Within HSE06 hybrid DFT, AgCuP₂Rb₄ (space group C2/m) (C2/m ordering, 33% unlike pairs) is found to have a heat of formation of -0.33 eV/atom.

Within DD-RSH-CAM, AlAsGaP (space group Pmm2) is found to have a calculated direct band gap of 2.121 eV.

MgNbVO6 (space group Cm) was studied in HSE06 hybrid DFT, where its density equals 4.168 g/cm^3, its average nearest-neighbor distance ⟨dNN⟩ equals 1.797 Å, its lattice parameter a equals 9.505 Å, its unit-cell edge length b equals 3.613 Å, its c lattice constant equals 6.699 Å and its conventional unit-cell parameter β equals 113.8 deg.

Nb7Ni (space group Im-3m) (on the lattice of V7Ni) was studied in DFT (PBEsol), where its density of states within about 0.2 eV of the Fermi energy equals 0.709 states/eV per atom, its polycrystalline shear modulus in the Voigt-Reuss-Hill approximation equals 151.6 GPa, its VRH-averaged elastic modulus E equals 411.9 GPa, its C11 equals 686.8 GPa, its C12 equals 386.4 GPa and its C44 equals 152.5 GPa.

Within r2SCAN meta-GGA, CaFeOS (space group Cmc2₁) is found to have a density of 3.500 g/cm^3, an average nearest-neighbor distance ⟨dNN⟩ of 2.083 Å, a lattice parameter a of 3.756 Å, a unit-cell edge length b of 6.516 Å, a c lattice constant of 11.16 Å and a mean first-shell distance at the Fe site of 1.862 Å.

Within PET-OMat-S (machine-learned potential), LuVNO (space group P4/mmm) (+4.5% biaxial strain in the (001) plane) is found to have an atomic volume of 13.1 Å³ per atom.

Within PET-OMAD-S (machine-learned potential), Ag₂Cu₃Pt₂ (space group R3m) is found to have a minimum optical phonon frequency ω_min at the Γ point (imaginary modes negative) of 36.88 1/cm.

AlCa₂Cu₃Pb₄ (space group P4̄m2) was studied in DFT (PBEsol), where its atomic volume equals 22.8 Å³ per atom.